First-principles data

PBEsol ΔSCF on r²SCAN+rVV10 geometries predicts that a surface Ti atom (bonded to 6 O; 1.5 Å below the adsorbate-free surface's top heavy atom) beside intact adsorbed Hf(OMe)4 on hydroxylated anatase TiO2(001), with 4.7 terminal OH per nm² (coverage 0.78 per nm²) (remark: its lab check passed, but had no case like this; the real surface's full reconstruction is left out; its calibration, in a metal, may not carry over; less sure for a transition metal in a compound) has a Ti 2p3/2 binding energy (referenced to the vacuum level of the adsorbate-free surface, calibrated to one measured line) of 463.00 eV.

RPBE ΔSCF on r²SCAN+rVV10 geometries predicts that a surface Ti atom (bonded to 5 N, and to O of the adsorbate; level with the adsorbate-free surface's top heavy atom) beside the adsorbed product of the step CoCp(CO)2 → Co(C5H5)(CO)* + CO* on clean (100) surface of TiN (coverage 0.86 per nm²) (remark: its lab check passed, but had no case like this; its calibration, in a metal, may not carry over; the product may have lower forms) has a binding energy of the Ti 2p3/2 photoemission line (zero at the Fermi level, calibrated using one measured line) of 455.02 eV.